Within HSE06 hybrid DFT, a scandium substitutional on aluminum adjacent to a beryllium substitutional on aluminum in AlN (aluminum nitride) (charge 0, spin 1/2, about C1 symmetry, nucleus: N with 4 Al at 1.89 to 1.90 Å, 2.87 Å from the atom with the most spin) is found to have an isotropic ¹⁴N hyperfine coupling a of 3.88 MHz, an axial ¹⁴N hyperfine coupling b (A∥ = a + 2b) of 2.56 MHz, a quadrupole coupling eQVzz/h of ¹⁴N of 0.17 MHz, a field-gradient asymmetry η of 0.65, a net spin on the atom (in its Voronoi cell) of 0.044 electrons and a net s spin on the atom (in its PAW sphere) of 0.002 electrons.